α-cristobalite SiO2(101) with 4.9 single silanols per nm², reaction O-H* + Ir(EtCp)(cod) → O-Ir(cod)* + EtCpH (first ligand exchange; cod = 1,5-cyclooctadiene), 1.63 nm² cell
functional: r2SCAN+rVV10
length of the new Ir-O bond in the product: 1.99 Å